Computed values

RPBE ΔSCF on r2SCAN+rVV10 geometries predicts that a surface Ru atom (bonded to O and 9 Ru, and to 2 C of the adsorbate; 0.9 Å below the adsorbate-free surface's top heavy atom; one of 3 alike) beside intact adsorbed benzene on Ru(0001)-(2×2) with 0.25 ML of O in hcp sites (adsorbate coverage of 0.99 per nm²) (remark: its lab check passed, but had no case like this) has a Ru 3d5/2 core-electron binding energy (CEBE) from EF on a scale anchored to one measured line of 280.07 eV and a Ru 3d5/2 relative binding energy (substrate line set to zero) of 0.08 eV.